Simulation summary

| formula | space group | system | functional | remark | result |
|---|---|---|---|---|---|
| WS2 (tungsten disulfide) | - | sheet, biaxial strain ε_∥ = +1.5% | MACE-MPA-0 (machine-learned potential) | without LO-TO splitting | highest zone-center phonon 412 cm⁻¹ |
| Cs2NaCoF6 | Fm-3m | -1.5% uniaxial strain along [111], other dimensions held | DFT-PBEsol | - | magnetic moment 0.40 μB per atom |
| Pb2ZrSnO6 | P4/mmm | at 4 GPa | TPSS | doubtful | hole mass (harmonic mean over directions) 1.587 m_e |
| ZnN2O6 | Pa-3, no. 205 | - | SevenNet-0 (machine-learned potential) | - | volume 12.4 Å³ per atom |